Calculated properties

C2I4O2Pt2 (space group C2/c, no. 15), at 2 GPa / HSE06+D3(BJ) (remark: doubtful) / electron effective mass: 1.08 electron masses
C10H12O8 (space group P-1), at 4.5 GPa / r2SCAN+D3(BJ) / electron effective mass: 3.74 electron masses
ordered Cs0.5K1.5S (space group P-4m2, no. 115) / TASK / electron effective mass: 0.46 electron masses
Li7VO6 (space group R3, no. 146) / r2SCAN (remark: doubtful) / electron effective mass: 2.34 electron masses
SnTeS4 (space group P2/m, no. 10) / rev-vdW-DF2 / electron effective mass: 0.37 electron masses
ordered Zn0.5Cd0.5S0.25Se0.5Te0.25 (space group Amm2, no. 38) / r2SCAN / electron effective mass: 0.12 electron masses
C44H34N2O6 (space group P-1) / rVV10 (remark: doubtful) / electron effective mass: 3.81 electron masses
PbMgSeTe (space group Pmn21) / LDA / electron effective mass: 0.25 electron masses
coesite (silica), +1% biaxial strain in the (100) plane / r2SCAN / electron effective mass: 0.48 electron masses; vs measured: SiO2 (amorphous): electron mass = 0.5 m_e (film, tunnelling effective mass, thermally grown thin oxide, Fowler-Nordheim tunnelling)
Na2AgTlF6 (space group R3, no. 146), at 5 GPa / GLLB-SC / electron effective mass: 0.72 electron masses
ordered Cd0.625Hg0.375S (space group P3m1, no. 156), -0.8% biaxial strain in the (11-20) plane / PBEsol (remark: doubtful: the gap is so narrow that the bands may be inverted) / electron effective mass: 0.05 electron masses
WMoO6, sheet / LDA / electron effective mass: 0.57 electron masses